Simulation summary

When the (0001) surface of NbW2 (space group P-3m1) (11.0 Å film) is calculated with DFT-HSE06, the density of states within about 0.2 eV of the Fermi energy is 0.739 states/eV per atom.
When full-Heusler HfNi₂Sn (110) (11.0 Å film) is calculated with DFT-HSE06, the density of states within about 0.2 eV of the Fermi energy is 0.428 states/eV per atom.